Calculated properties

We ran r2SCAN+rVV10 on an O atom (bonded to C, and to Hf of the surface) of intact adsorbed CF3COOH on bare, unpassivated (-111) surface of the monoclinic polymorph of HfO<sub>2</sub> (surface concentration Γ = 0.76 nm⁻²) (remark: at best metastable, as a reacted form is lower; a bond of the surface opens) and found that its bond length O-C is 1.31 Å, its bond length O-Hf (to the surface) is 2.05 Å and its height above the adsorbate-free surface's top heavy atom is 0.7 Å. When diffusion of the Al vacancy along the coincidence interface of NiAl(110) with N-terminated wurtzite AlN(000-1) (8:11 supercell match, relative rotation 12.4°, with the strain (3.7% and -2.7%) applied to AlN) is calculated with DFT (r2SCAN) (remark: this method missed its lab check; an idealized interface), the migration barrier (along [001]) is 2.73 eV, the migration barrier (along [1-10]) is 2.79 eV, the migration barrier in the easiest direction minus the bulk's is 0.74 eV and the migration barrier in the easiest direction minus the bulk's, plus the segregation energy is -0.91 eV. When the aqueous cleavage of the As-O bond of As(OH)2-OAs(OH)2 (a cluster model of the native oxide of a III-V compound of As) by OH⁻ (3 further explicit waters, etchant at 1 mol/L, associative path) is calculated with ωB97M-V/SMD//B3LYP-D4 (remark: this method missed its lab check; no saddle was found, so a constrained structure stands in for it), the electronic energy of the second transition state relative to the separated reactants (As-O breaks) is -26.7 kJ/mol. When a lanthanum monovacancy in rhombohedral perovskite LAO (spin state with total moment 1 μB for defect charge -2 and 0 μB for defect charge -3) is calculated with DD-r2SCAN + one-dimensional multiphonon theory with HSE06 coupling (remark: from an extrapolated curve; near or past the s-wave limit, so it only shows fast capture; such values missed their lab check badly, and real capture can be far faster), the direct multiphonon capture cross-section at 300 K (hole capture at charge -3) is 7.7e-13 cm². We ran DFT (r2SCAN) on a zirconium interstitial defect in tungsten mononitride (Pm-3m) and found that its Bader charge of Zr is 1.98 e, its magnetic moment of Zr is 0 μB, its relaxation volume is 11.2 Å³ and its shortest Zr-N distance is 2.17 Å. We ran rev-vdW-DF2 on an ordered monolayer of the alcohol C10H5F17O (R-OH → RO* + H*, R = 1H,1H,2H,2H-perfluorodecyl, H* on a surface anion) on bare rutile GeO2(110) (3.74 molecules per nm², 2 per cell) (remark: this kind of calculation missed its lab check; sensitive to the slab's thickness; protons moved, so the layer isn't quite the equation's product) and found that its monolayer thickness (from the uncoated surface's top atom to the molecules', not counting H) is 13.1 Å. When the reaction Ni(tmeda)Cl* → NiCl* + tmeda* on Ni(111) (tmeda: tetramethylethylenediamine) is calculated with harmonic transition-state theory on RPBE//rev-vdW-DF2 (remark: only an estimate, as no saddle converged), the log10 of the forward rate constant in s⁻¹ (200 °C) is -3.3, the log10 of the forward rate constant in s⁻¹ (300 °C) is -0.4, the log10 of the forward rate constant in s⁻¹ (400 °C) is 1.6 and the log10 of the backward rate constant in s⁻¹ (300 °C, per site at unit coverages) is 10.1. We ran RPBE//r2SCAN+rVV10 on the etch step *MgF + HF(g) → *MgF-F + H (on 1 O) (HF splitting its H-F bond; once the site has reacted with 1 HF) on bare MgO(100) (1.41 nm² cell) (remark: not checked against measurements; a lower path may exist; the saddle may be that of another motion) and found that its transition-state energy (relative to the separated reactants) is -0.24 eV. We ran RPBE//rev-vdW-DF2 on the reaction Ta((CH3)3CN)(N(CH3)2)3(NH3)* → Ta((CH3)3CN)(N(CH3)2)2(NH3)* + N(CH3)2* on N-terminated ε-TaN(10-11) (remark: this method puts whole depositions too far uphill; a pose with a barely broken bond is lower) and found that its reaction energy (each species adsorbed separately) is -2.36 eV. We ran hybrid DFT (HSE06) on Ca on Al's site next to Hf on Al's site in alpha-Al2O3 (R-3c) (charge +1, spin 1/2, about C1 symmetry, nucleus: Ca with 6 O at 2.06 to 2.41 Å, part of the defect, 4.07 Å from the atom with the most spin) (remark: the isotropic part lacks core polarization) and found that its isotropic ⁴³Ca hyperfine coupling a is -12.5 MHz and its axial ⁴³Ca hyperfine coupling b (A∥ = a + 2b) is -3.63 MHz. We ran RPBE ΔSCF on r2SCAN+rVV10 geometries on an F atom (bonded to Ga) of intact adsorbed GaF3 on bare Cu(111) (coverage 1.14 per nm²) (remark: not checked against measurements) and found that its core-level F 1s binding-energy shift (relative to F bonded to Ga in gaseous GaF3, after adding the adsorbate-free surface's work function) is -4.80 eV. When polar orthorhombic (Pca21) HfO<sub>2</sub> with Sn on 6.25% of the cation sites (uniform switching with polar-spacer interchange, (111) film, ε<sub>biax</sub> = -2%, one quasirandom Hf<sub>30</sub>Sn<sub>2</sub>O<sub>64</sub> cell) is calculated with r2SCAN+rVV10 (remark: not checked against measurements; another path to the same state is lower), the switching barrier is 69.4 meV per formula unit. When gaseous Ni(EtCp) (name: (ethylcyclopentadienyl)nickel) is calculated with G0W0@ωB97X-D3(BJ)//ωB97X-D3(BJ) (remark: not checked against measurements), the binding energy of occupied level 19 (counted from the highest, with levels of like energy grouped) is 12.8 eV, the binding energy of occupied level 20 (counted from the highest, with levels of like energy grouped) is 12.8 eV, the binding energy of occupied level 21 (counted from the highest, with levels of like energy grouped) is 13.0 eV, the binding energy of occupied level 22 (counted from the highest, with levels of like energy grouped) is 13.2 eV, the binding energy of occupied level 23 (counted from the highest, with levels of like energy grouped) is 13.3 eV and the binding energy of occupied level 24 (counted from the highest, with levels of like energy grouped) is 13.3 eV. We ran HSE06 on r2SCAN geometries on an O atom (bonded to 2 In and 1 Zn; 2.75 Å from the defect) at interstitial H (charge -1; as H on metal; nearest metals Zn at 1.7 Å, In at 1.8 Å, In at 2.8 Å, In at 2.8 Å and Ga at 3.4 Å) in amorphous InGaZnO_x (In/Ga/Zn molar ratio 3/1/2) (remark: such values missed their lab check; a learned potential made the glass; usually not the lowest form at this charge) and found that its quadrupole coupling C_Q of ¹⁷O is 4.60 MHz. When a surface Mo atom (bonded to H and 10 Mo, and to Al of the adsorbate; level with the adsorbate-free surface's top heavy atom) beside intact adsorbed AlHMe2 on clean Mo(110) surface (surface concentration Γ = 0.89 nm⁻²) is calculated with PBEsol ΔSCF on r2SCAN+rVV10 geometries (remark: its lab check passed, but had no case like this; partly dissociated, with a bond stretched by over 18%; at best metastable, as a reacted form is lower), the core-level Mo 3d5/2 binding energy (from the Fermi level, calibrated to one measured line) is 227.59 eV and the core-level Mo 3d5/2 binding-energy shift (relative to the substrate's own line) is -0.31 eV. We ran RPBE//rev-vdW-DF2 on the reaction Nb(CH3)3Cl2* → Nb(CH3)2Cl2* + CH3* on Si-terminated NbSi2(10-12) precovered with 6.5 CH3 per nm² (1.53 nm² cell) (remark: the barrier may be far too high, as the path may not begin at the reactant's lowest pose; the saddle has no imaginary mode on a rigid slab; the surface itself rearranges; the layer rearranges into a higher form than its reference, and a lower one may exist; may include a further rebuilding of the surface; it binds differently on the clean surface) and found that its energy of the transition state less that on the clean surface, both relative to the gas is 3.50 eV. When an O atom (bonded to 1 Ga and 3 Zn; 2.46 Å from the defect) at an O vacancy (charge 0; the missing O was bonded to 1 Ga and 2 Zn; nearest metals Ga at 1.5 Å, Zn at 1.5 Å, Zn at 1.9 Å, Ga at 3.0 Å and Zn at 3.3 Å) in amorphous Ga-Zn oxide (Ga:Zn = 1:2) is calculated with DFT (r2SCAN) (remark: not checked against measurements; a learned potential made the glass; with the core hole its sign may differ), the initial-state O 1s binding-energy shift (relative to its element's mean in the defect-free film) is 0.00 eV and the initial-state O 1s binding-energy shift (relative to the same atom without the defect) is 0.23 eV. We ran PBEsol on r2SCAN geometries on yttrium substituting for silicon in cobalt disilicide (Fm-3m) (remark: not checked against measurements) and found that its solution energy (against bulk Y and bulk Si) is 2.13 eV. We ran optB86b-vdW on r2SCAN geometries on substitutional iridium in tungsten (Pm-3n) (most stable of the symmetry-inequivalent sites) (remark: not checked against measurements) and found that its solution energy (against bulk Ir) is -0.51 eV. When the reaction NH2* → NH* + H* (decomposition of an adsorbed fragment; the group's H moves to a surface Si atom that is bonded to its site) at the two atoms of one dimer (Si-NH2 and bare Si) on 3C-SiC(001)-2×1 with H on all other surface sites (A = 1.52 nm² per surface cell) is calculated with r2SCAN+rVV10 (remark: other bonds change too; the reference surface relaxed to a lower form), the length of the new H-Si bond in the product is 1.52 Å. When a Ga atom (neighbours O at 1.82, 1.88, 1.90, 2.02 and 2.16 Å; nearest metal Zn at 2.91 Å) in amorphous InGaZnO_x (In/Ga/Zn molar ratio 5/1/6) (pristine structure from quench run 6) is calculated with r2SCAN ΔSCF (remark: not checked against measurements; a learned potential made the glass), the core-level Ga 2p binding-energy shift (relative to its element's mean in the defect-free film) is -0.02 eV. When silver substituting for gallium in CuAu-type In<sub>0.5</sub>Ga<sub>0.5</sub>As (spin state with total moment 1 μB for defect charge -1 and 0 μB for defect charge -2) is calculated with HISS (remark: from an extrapolated curve; such barriers missed their lab check, and real ones can be far lower), the classical capture barrier from the configuration-coordinate curves (hole capture at charge -2) is 0.56 eV. We ran PBEsol ΔSCF on r2SCAN+rVV10 geometries on a C atom (in C5H9O2; bonded to 2 C and O) of reacted acetylacetone (enol) (turned into C5H9O2 (with H from the slab, on Si)) on α-cristobalite SiO<sub>2</sub>(101) with 4.9 Si-H groups per nm² (surface concentration Γ = 0.61 nm⁻²) (remark: its lab check passed, but had no case like this; other products may be lower) and found that its core-level C 1s binding energy (from the vacuum level of the adsorbate-free surface, calibrated to one measured line) is 291.45 eV. When an O atom (bonded to 2 Ga and 1 Zn; to 1 Ga and 2 Zn without the defect; 2.57 Å from the defect) at an O vacancy (charge +2; the missing O was bonded to 3 Ga; nearest metals Ga at 1.9 Å, Ga at 2.6 Å, Ga at 2.8 Å, Ga at 3.0 Å and Ga at 3.0 Å) in amorphous Ga-Zn oxide (Ga:Zn = 5:1) is calculated with HSE06 on r2SCAN geometries (remark: such values missed their lab check; a learned potential made the glass; includes a lasting rearrangement of the glass), the quadrupole coupling C_Q of ¹⁷O is 6.10 MHz.